DFT results

| compound | space group | case | theory | remark | result |
|---|---|---|---|---|---|
| ZnInGaO4 | R3m | S on O's site, ordered model, (1 Ga + 3 Zn)-coordinated O site, neutral, 1e20 defects/cm³ | r2SCAN + T-matrix and Boltzmann transport | this method missed its lab check; the real, disordered material conducts heat much less well | ⟨τph-def⁻¹⟩ at 0.5 THz 0.0047 ns⁻¹; ⟨τph-def⁻¹⟩ at 1 THz 0.092 ns⁻¹; ⟨τph-def⁻¹⟩ at 1.5 THz 0.79 ns⁻¹; ⟨τph-def⁻¹⟩ at 2 THz 7.3 ns⁻¹; ⟨τph-def⁻¹⟩ at 3 THz 51 ns⁻¹; ⟨τph-def⁻¹⟩ at 4 THz 40 ns⁻¹ |
| cubic diamond (C) | - | Fe interstitial, charge state -1, 1 unpaired electron, free-carrier scattering neglected, defect concentration 1 × 10²⁰ cm⁻³ | PBEsol (partly with r2SCAN force constants) + T-matrix and Boltzmann transport | the same calculation in r2SCAN missed its lab check on dopants that give free carriers; leaves out scattering by the defect's spin or reorientation; rough, as its spin state depends on the k-points; sensitive to a small gap between the defect's levels | ⟨τph-def⁻¹⟩ at 4 THz 39 ns⁻¹; ⟨τph-def⁻¹⟩ at 6 THz 120 ns⁻¹; ⟨τph-def⁻¹⟩ at 8 THz 220 ns⁻¹; ⟨τph-def⁻¹⟩ at 12 THz 320 ns⁻¹; ⟨τph-def⁻¹⟩ at 16 THz 250 ns⁻¹; ⟨τph-def⁻¹⟩ at 24 THz 210 ns⁻¹ |
| zinc-blende GaAs | F-43m | Br on As's site, charge +2, no free-carrier scattering, 1e20 defects/cm³ | HSE06 (partly with r2SCAN force constants) + T-matrix and Boltzmann transport | the same calculation in r2SCAN missed its lab check on dopants that give free carriers; the defect's scattering is probably a little low | ⟨τph-def⁻¹⟩ at 0.5 THz 0.055 ns⁻¹; ⟨τph-def⁻¹⟩ at 1 THz 1.1 ns⁻¹; ⟨τph-def⁻¹⟩ at 1.5 THz 9.7 ns⁻¹; ⟨τph-def⁻¹⟩ at 2 THz 44 ns⁻¹; ⟨τph-def⁻¹⟩ at 3 THz 55 ns⁻¹; ⟨τph-def⁻¹⟩ at 4 THz 97 ns⁻¹ |
| 4H-SiC | P6_3mc | Br substituting for C, 4H, hex. C site, net charge +3, 1E+20 defects/cc, excl. free-carrier scattering | r2SCAN + T-matrix and Boltzmann transport | this method missed its lab check on dopants that give free carriers; the defect's scattering is probably a little low | ⟨τph-def⁻¹⟩ at 2 THz 0.69 ns⁻¹; ⟨τph-def⁻¹⟩ at 3 THz 5.5 ns⁻¹; ⟨τph-def⁻¹⟩ at 4 THz 50 ns⁻¹; ⟨τph-def⁻¹⟩ at 6 THz 190 ns⁻¹; ⟨τph-def⁻¹⟩ at 8 THz 110 ns⁻¹; ⟨τph-def⁻¹⟩ at 12 THz 100 ns⁻¹ |
| ZnO | - | Mo substituting for Zn, q = +4, defect density 1×10²⁰ cm⁻³, without phonon-carrier scattering | HSE06 (partly with r2SCAN force constants) + T-matrix and Boltzmann transport | the same calculation in r2SCAN missed its lab check on dopants that give free carriers; the defect's scattering is probably a little low; the change in the bonds probably reaches beyond the atoms calculated; the longest shear waves are probably too slow; rough, as an atom is too loosely held to be harmonic | ⟨τph-def⁻¹⟩ at 0.5 THz 0.43 ns⁻¹; ⟨τph-def⁻¹⟩ at 1 THz 6.9 ns⁻¹ |
| Si | - | substitutional Zr impurity, neutral, Zr relaxed off-center, defect concentration 1 × 10²⁰ cm⁻³ | PBEsol (partly with r2SCAN force constants) + T-matrix and Boltzmann transport | the same calculation in r2SCAN missed its lab check; from a small supercell, whose images affect the defect strongly | ⟨τph-def⁻¹⟩ at 1 THz 0.57 ns⁻¹; ⟨τph-def⁻¹⟩ at 1.5 THz 4.0 ns⁻¹; ⟨τph-def⁻¹⟩ at 2 THz 30 ns⁻¹; ⟨τph-def⁻¹⟩ at 3 THz 220 ns⁻¹; ⟨τph-def⁻¹⟩ at 4 THz 160 ns⁻¹; ⟨τph-def⁻¹⟩ at 6 THz 150 ns⁻¹ |
| AlAs | - | aluminum monovacancy (V_Al), q = -3, defect density 1×10²⁰ cm⁻³, without phonon-carrier scattering | HSE06 (partly with r2SCAN force constants) + T-matrix and Boltzmann transport | the same calculation in r2SCAN missed its lab check on dopants that give free carriers; the defect's scattering is probably a little low; the change in the bonds probably reaches beyond the atoms calculated; a lower structure may have been missed; this charge state may not be the stable one | ⟨τph-def⁻¹⟩ at 0.5 THz 0.066 ns⁻¹; ⟨τph-def⁻¹⟩ at 1 THz 1.2 ns⁻¹; ⟨τph-def⁻¹⟩ at 1.5 THz 8.2 ns⁻¹; ⟨τph-def⁻¹⟩ at 2 THz 43 ns⁻¹; ⟨τph-def⁻¹⟩ at 3 THz 100 ns⁻¹; ⟨τph-def⁻¹⟩ at 4 THz 82 ns⁻¹ |
| α-Al2O3 | R-3c | C substituting for O, charge state -1, 1 unpaired electron, free-carrier scattering neglected, defect concentration 1 × 10²⁰ cm⁻³ | r2SCAN + T-matrix and Boltzmann transport | this method missed its lab check on dopants that give free carriers; the defect's scattering is probably a little low; leaves out scattering by the defect's spin or reorientation | ⟨τph-def⁻¹⟩ at 2 THz 0.11 ns⁻¹; ⟨τph-def⁻¹⟩ at 3 THz 0.56 ns⁻¹; ⟨τph-def⁻¹⟩ at 4 THz 1.9 ns⁻¹; ⟨τph-def⁻¹⟩ at 6 THz 21 ns⁻¹; ⟨τph-def⁻¹⟩ at 8 THz 70 ns⁻¹; ⟨τph-def⁻¹⟩ at 12 THz 95 ns⁻¹ |
| MgO | - | Al interstitial, q = +3, defect density 1×10²⁰ cm⁻³, without phonon-carrier scattering | PBEsol (partly with r2SCAN force constants) + T-matrix and Boltzmann transport | the same calculation in r2SCAN missed its lab check on dopants that give free carriers; the defect's scattering is probably a little low | ⟨τph-def⁻¹⟩ at 2 THz 110 ns⁻¹; ⟨τph-def⁻¹⟩ at 3 THz 440 ns⁻¹; ⟨τph-def⁻¹⟩ at 4 THz 650 ns⁻¹; ⟨τph-def⁻¹⟩ at 6 THz 250 ns⁻¹; ⟨τph-def⁻¹⟩ at 8 THz 270 ns⁻¹; ⟨τph-def⁻¹⟩ at 12 THz 350 ns⁻¹ |
| alpha-Ga2O3 | R-3c | Fe substituting for Ga, charge q = 0, 2S = 5, n_def = 1×10²⁰ cm⁻³ | HSE06 (partly with r2SCAN force constants) + T-matrix and Boltzmann transport | the same calculation in r2SCAN missed its lab check; leaves out scattering by the defect's spin or reorientation | ⟨τph-def⁻¹⟩ at 1.5 THz 0.038 ns⁻¹; ⟨τph-def⁻¹⟩ at 2 THz 0.13 ns⁻¹; ⟨τph-def⁻¹⟩ at 3 THz 0.85 ns⁻¹; ⟨τph-def⁻¹⟩ at 4 THz 3.5 ns⁻¹; ⟨τph-def⁻¹⟩ at 6 THz 2.9 ns⁻¹; ⟨τph-def⁻¹⟩ at 8 THz 7.9 ns⁻¹ |
| AlN | - | H substituting for N, 1×10²⁰ defects per cm³, -1 charge state, spin 1/2, H relaxed to an interstitial-like position next to its vacated site, excluding scattering by free carriers | PBEsol (partly with r2SCAN force constants) + T-matrix and Boltzmann transport | the same calculation in r2SCAN missed its lab check on dopants that give free carriers; the defect's scattering is probably a little low; leaves out scattering by the defect's spin or reorientation; the change in the bonds probably reaches beyond the atoms calculated; from a small supercell, whose images affect the defect strongly | ⟨τph-def⁻¹⟩ at 2 THz 7.4 ns⁻¹; ⟨τph-def⁻¹⟩ at 3 THz 130 ns⁻¹; ⟨τph-def⁻¹⟩ at 4 THz 160 ns⁻¹; ⟨τph-def⁻¹⟩ at 6 THz 150 ns⁻¹; ⟨τph-def⁻¹⟩ at 8 THz 130 ns⁻¹; ⟨τph-def⁻¹⟩ at 12 THz 160 ns⁻¹ |
| cubic BAs | - | C substituting for B, q = +1, defect density 1×10²⁰ cm⁻³, without phonon-carrier scattering | HSE06 (partly with r2SCAN force constants) + T-matrix and Boltzmann transport | the same calculation in r2SCAN missed its lab check on dopants that give free carriers | ⟨τph-def⁻¹⟩ at 1.5 THz 0.0044 ns⁻¹; ⟨τph-def⁻¹⟩ at 2 THz 0.017 ns⁻¹; ⟨τph-def⁻¹⟩ at 3 THz 0.13 ns⁻¹; ⟨τph-def⁻¹⟩ at 4 THz 0.76 ns⁻¹; ⟨τph-def⁻¹⟩ at 6 THz 5.9 ns⁻¹; ⟨τph-def⁻¹⟩ at 8 THz 5.1 ns⁻¹ |